DFT results

## Gd₃ZnO in Pm3̄m
DFT (r2SCAN) results
compression modulus: 80 GPa

## GdNi₁₂B₆ in R3̄m
DFT (r2SCAN) results
compression modulus: 213 GPa

## AgCrF₆ in P1̄
r2SCAN+U+rVV10 results
compression modulus: 41 GPa

## BaFe4InO7 in P21
r2SCAN+U results
compression modulus: 122 GPa

## α-ferrous sulfate
r2SCAN+U results
compression modulus: 73 GPa

## Lu₂ZnO₄ in Fd3̄m
DFT (r2SCAN) results
compression modulus: 143 GPa

## Mn₂Rh₄GaAl in P4/mmm
DFT (r2SCAN) results
compression modulus: 199 GPa

## Au₂SbP₂ in C2/m
DFT (r2SCAN) results
compression modulus: 83 GPa

## BaAl₄O₇ in Pmn2₁
DFT (r2SCAN) results
compression modulus: 47 GPa

## Cr₂WF₈ in P1̄
r2SCAN+U results
compression modulus: 67 GPa

## Ba₇Ca₅ in Cmmm
DFT (r2SCAN) results
compression modulus: 10 GPa

## BaMgP in P4/nmm
r2SCAN+rVV10 results
compression modulus: 31 GPa

## C₂₄H₂₈Co₂ in P1̄
r2SCAN+rVV10 results
compression modulus: 11 GPa

## TeOF₂ in P2₁
r2SCAN+rVV10 results
compression modulus: 29 GPa

## Mn2O3 in C2/c
r2SCAN+U results
compression modulus: 160 GPa
measured: Mn2O3 (phase not stated): bulk modulus = 169.1 GPa

## W5MoAl2 in P-4m2
DFT (r2SCAN) results
compression modulus: 262 GPa